Calculated properties

With r²SCAN, we obtain for CaCu₄In (F4̄3m, #216) a shear modulus of elasticity of 43 GPa and a Young's modulus of 112 GPa.
Calculations on Hf₂Ti₃C₄ (C2/m, #12) with r²SCAN yield a shear modulus of elasticity of 153 GPa and a Young's modulus of 366 GPa.
Calculations on Cu2In2Te3S (C2) with r²SCAN+rVV10 yield a shear modulus of elasticity of 23 GPa and a Young's modulus of 60 GPa.
With r²SCAN+rVV10, we obtain for ordered SiTe₀.₈₇₅Se₀.₁₂₅ (R3m, #160) a shear modulus of elasticity of 37 GPa and a Young's modulus of 85 GPa.
With r²SCAN+D4, we obtain for hexagonal GST-147 (P3̄m1, #164) a shear modulus of elasticity of 21 GPa and a Young's modulus of 52 GPa.
Calculations on CaBi3O6 (R-3) with r²SCAN yield a shear modulus of elasticity of 35 GPa and a Young's modulus of 91 GPa.
Calculations on TlScCr2O8 (C2/m) with r²SCAN+U yield a shear modulus of elasticity of 14 GPa and a Young's modulus of 36 GPa.
Calculations on luzonite Ga3AlAs4 (P-43m) with r²SCAN+rVV10 yield a shear modulus of elasticity of 47 GPa and a Young's modulus of 116 GPa.
Calculations on MnRhAs (P-62m) with r²SCAN yield a shear modulus of elasticity of 53 GPa and a Young's modulus of 142 GPa.
Calculations on Li6Mg (R-3) with r²SCAN yield a shear modulus of elasticity of 5 GPa and a Young's modulus of 13 GPa.
Calculations on Sc₂MoO₆ (P321, #150) with r²SCAN+U yield a shear modulus of elasticity of 71 GPa and a Young's modulus of 187 GPa.
With r²SCAN+rVV10, we obtain for YCuTe₂ (P2/m, #10) a shear modulus of elasticity of 23 GPa and a Young's modulus of 59 GPa.
With r²SCAN, we obtain for Cd₂ZnO₃ (Imm2, #44) a shear modulus of elasticity of 22 GPa and a Young's modulus of 62 GPa.
With r²SCAN, we obtain for Ir2Si3 (P63/mmc) a shear modulus of elasticity of 63 GPa and a Young's modulus of 171 GPa.
Calculations on ordered K₀.₅Li₀.₅PO₃ (C2/c, #15) with r²SCAN yield a shear modulus of elasticity of 18 GPa and a Young's modulus of 47 GPa.
Calculations on Ca₄GdBi₃ (P3̄1m, #162) with r²SCAN yield a shear modulus of elasticity of 25 GPa and a Young's modulus of 63 GPa.
With r²SCAN, we obtain for Sr₂NiSi₃ (P6̄2m, #189) a shear modulus of elasticity of 34 GPa and a Young's modulus of 86 GPa.
Calculations on LiTi3N2 (P63/mmc) with r²SCAN yield a shear modulus of elasticity of 36 GPa and a Young's modulus of 96 GPa.
With r²SCAN+rVV10, we obtain for Sc₅Pd₄Si₆ (Immm, #71) a shear modulus of elasticity of 77 GPa and a Young's modulus of 193 GPa.
With r²SCAN+U, we obtain for NiPdTeO6 (P42nm) a shear modulus of elasticity of 76 GPa and a Young's modulus of 202 GPa.
With r²SCAN, we obtain for Ag₂GeS₃ (Cc, #9) a shear modulus of elasticity of 16 GPa and a Young's modulus of 41 GPa.
Calculations on Zr4InN (P2/m) with r²SCAN yield a shear modulus of elasticity of 55 GPa and a Young's modulus of 142 GPa.
Calculations on Ti₄N₅ (C2/m, #12) with r²SCAN yield a shear modulus of elasticity of 155 GPa and a Young's modulus of 385 GPa.
Calculations on SrFeTeO₆ (C2, #5) with r²SCAN yield a shear modulus of elasticity of 46 GPa and a Young's modulus of 119 GPa.